Computed values

According to r2SCAN+U, Mn₂F₅ (Pc) has a net magnetic moment μ of 0.00 μB/atom.